First-principles data

AgSr [P4/mmm] by DFT-PBE (remark: doubtful: the cell and its end members may not have kept one structure) => ΔE_mix vs. Fm-3m Sr and Fm-3m Ag -274.0 meV/atom
Ag3Sr [Pm-3m] by DFT-PBE (remark: doubtful: the cell and its end members may not have kept one structure) => ΔE_mix vs. Fm-3m Sr and Fm-3m Ag -36.97 meV/atom